DFT results

With r2SCAN+rVV10, we obtain for tetragonal BaC2 [I4/mmm] a heat of formation of -0.08 eV atom⁻¹. In the lab, BaC2 (I4/mmm) shows a formation enthalpy of -74.9 kJ/mol (298.15 K). Calculations on V2SiTe4 [P-1] with HSE yield a theoretical minimum direct band gap of 1.37 eV. Calculations on Bi2Ti2O7 [P212121] with HSE06, on the structure from r2SCAN+rVV10, of the electrons alone, at long wavelengths yield a birefringence at the HSE06 level of 0.043 and a refractive index from the HSE06 hybrid functional of 2.444. Calculations on Ge3As4 [I-42m] with HSE yield a theoretical band gap of 0.23 eV.